First-principles data

crystal  space group  case  theory  remark  result
gas-phase reaction AsEt3 + NH3 → AsEt2(NH2) + C2H6  -  -  CCSD(T)//PBE0-D3(BJ)  not checked against measurements  reaction enthalpy at 298 K -1.9 kJ/mol
Pd5 Si1 Sn1  #123  cell and coordinates from the r²SCAN meta-GGA  LAK + Boltzmann transport with a constant mean free path  not checked against measurements  transverse orbital magnetoresistance Δρ/ρ (averaged over three axes, with field times mean free path at 100 T nm) 3.1 %; transverse orbital magnetoresistance Δρ/ρ (averaged over three axes, with field times mean free path at 1000 T nm) 64 %; longitudinal orbital magnetoresistance Δρ/ρ (averaged over three axes, with field times mean free path at 100 T nm) 0.80 %; longitudinal orbital magnetoresistance Δρ/ρ (averaged over three axes, with field times mean free path at 1000 T nm) 18 %
Ta at the Σ17 (530)[001] symmetric tilt boundary in bcc Mo  -  replacing Mo at the most compressed boundary site, coverage of one solute atom per 0.87 nm²  DFT (r2SCAN)  this method missed its lab check  segregation energy from a substitutional site in bulk Mo (negative if bound) 0.37 eV
the second intermediate in the aqueous cleavage of the Si-Si bond of SiH(OH)-Si on an edge of a ten-atom cage cut from silicon and capped with H, as on a (100) face (a cluster model of silicon) by OH⁻  -  3 further explicit waters, etchant at 1 mol/L, associative path; at this point: with the bond broken and a new group on the center  B3LYP-D4/C-PCM  -  Si-Si distance (bond to the leaving group) 4.359 Å
gas-phase dissociative electron attachment e⁻ + MeOCH2CH2OMe → CH3OCH2CH2O⁻ + CH3  -  parent molecule: 1,2-dimethoxyethane  r2SCAN-D4//ωB97X-D3(BJ)  not checked against measurements  thermochemical threshold energy at 0 K 1.34 eV
Si(100)-(2×1), with one H on each dimer atom  -  reaction Si-H* + SiH2(NEt2)2 → Si-SiH2(NEt2)* + HNEt2 (ligand exchange on a hydrogen-ended surface), 1.18 nm² cell  rev-vdW-DF2//r2SCAN+rVV10  not checked against measurements; a higher saddle may lie on the way; a lower path may exist; crowded by its periodic images; the saddle covers only part of the step; the saddle may be that of another motion  activation barrier (from the adsorbed state) 0.93 eV; transition-state energy (relative to the separated reactants) 0.31 eV; overall barrier (largest rise from any state to a later one, desorption included) 0.93 eV
hydroxylated (101) surface of α-cristobalite SiO2, 4.9 OH nm⁻², all single silanols  -  reaction O-Si(OEt)3* → O-Si(OH)(OEt)2* + CH2=CH2 (alkene elimination; following O-H* + Si(OEt)4 → O-Si(OEt)3* + EtOH; the grafted Si is bonded to one O of the surface), 1.63 nm² simulation cell  r2SCAN+rVV10  not checked against measurements  reaction energy (to the separated products) 1.02 eV; reaction energy (to the separated products, at the best site found) 0.88 eV; reaction energy (to the adsorbed products, before desorption) 0.70 eV; desorption energy of the gaseous product 0.33 eV
monoclinic hafnium dioxide  #14  cobalt at an interstitial site, total magnetization (μB): 2 for q = +3, 1 for q = +2  hybrid DFT (HSE06)  such energies were too low in their lab check  vertical emission energy if radiative (electron capture at charge +3) 3.80 eV; vertical photoionization energy (electron release from charge +2) 5.54 eV
single Rh adatom at a square-microfacet (A-type) step on the Ru(0001) surface  -  -  transition-state theory on r2SCAN+rVV10 with PBEsol's prefactor  this method missed its lab check on barriers; the slab's magnetism may be an artefact  rate per path of hopping along the step's foot (25 °C) 0.00048 s⁻¹; rate per path of hopping along the step's foot (100 °C) 0.79 s⁻¹; rate per path of hopping along the step's foot (250 °C) 3700 s⁻¹; rate per path of hopping along the step's foot (400 °C) 400000 s⁻¹
aqueous cleavage of the Sb-O bond of Sb(OH)2-OSb(OH)2 (a cluster model of the native oxide of a III-V compound of Sb) by water  -  in neat water with 3 additional explicit waters, associative route  ωB97M-V/C-PCM//B3LYP-D4  this method missed its lab check; no saddle was found, so a constrained structure stands in for it  Gibbs energy of the fourth transition state relative to the separated reactants (Sb-O breaks, 25 °C) 29.2 kJ/mol
rutile SnO2  P42/mnm  In on Sn's site next to interstitial H, charge 0, atom: O with 2 Sn at 2.02 to 2.03 Å and 1 In at 2.14 Å, 2.1 Å from the defect  r2SCAN ΔSCF  such values missed their lab check  core-level O 1s binding-energy shift (relative to the perfect crystal) -0.47 eV; initial-state part of the O 1s shift (relative to the perfect crystal) -0.48 eV; final-state (screening) part of the O 1s shift (relative to the perfect crystal) 0.01 eV
a shorted capacitor of polar (Pca21) Hf0.5Zr0.5O2 (001) between Zr-ended ZrN(111) electrodes  -  8 cation planes thick, ordered alloy, rock-salt ZrN strained to fit the film, abrupt single-domain model, polarization counted from cubic fluorite  LDA on r2SCAN+rVV10 geometries  not checked against measurements; the electrode is strained by up to 6.7%; a band edge is near the Fermi level in r2SCAN+rVV10, so carriers may spill into the film  out-of-plane electric field in the film (negative if it opposes the polarization) -2.9 MV/cm